DFT results

r²SCAN+rVV10 predicts that tetragonal Ru₂LaAgGe₂ in P4mm has a mean atomic volume of 19.3 Å^3/atom.
SevenNet-0 (machine-learned potential) gives CaPb3Ga4O10 in P1 a mean atomic volume of 13.8 Å^3/atom.
PBEsol predicts that Zn$_{4}$As$_{2}$IBr in I$\bar{4}$ has a mean atomic volume of 25.5 Å^3/atom.
PET-OMat-S (machine-learned potential) predicts that CdNi$_{2}$Ba in R$\bar{3}$m has a mean atomic volume of 23.6 Å^3/atom.